K2Te (Fm-3m, no. 225) was studied in DFT (r2SCAN), where its crystallographic density D_x equals 2.50 g/cm^3, its E_compound − E_competing phases equals -179 meV per atom and its cohesion energy equals 2.55 eV/atom. As measured, it has a density of 2.52 g/cm³ (fluorite, pycnometric) and a cohesive energy of 2.52 eV per atom (heats of formation).